We ran SevenNet-l3i5 (machine-learned potential) on trigonal Al3B3As4Sb2 (space group P3m1) and found that its Voigt–Reuss–Hill shear modulus is 32.45 GPa, its VRH-averaged elastic modulus E is 84.13 GPa, its elastic modulus C11 is 106.6 GPa, its elastic modulus C12 is 37.29 GPa, its elastic modulus C13 is 47.72 GPa and its elastic modulus C33 is 153.7 GPa.
When orthorhombic MgCdSTe (space group Pmc2_1) is calculated with DFT-PBEsol, the Voigt–Reuss–Hill shear modulus is 14.10 GPa, the VRH-averaged elastic modulus E is 38.51 GPa, the Poisson's ratio from the Hill-averaged bulk and shear moduli is 0.366, the longitudinal wave velocity of the polycrystalline aggregate is 3.912 km s⁻¹, the polycrystalline transverse sound velocity is 1.801 km s⁻¹ and the elastic Debye temperature θD is 198.2 K.